Calculated properties

DFT-PBEsol run on Ir2Pt, (010) slab, about 12 Å thick finished: DOS within ~0.2 eV of E_F = 1.094 states/eV per atom
N12 run on RbGaSbH [#156], (11-20) surface plane, 10.9 Å film finished: conduction band minimum below the vacuum level = 2.13 eV
DFT-HSE06 run on ordered In0.6Ga0.4Sb [#119], (100) surface plane, 6.7 Å film finished: ionization potential (IP) = 4.85 eV
DFT-r2SCAN run on ScPtCu [#107], (100) surface plane, 6.7 Å film finished: work function φ = 3.62 eV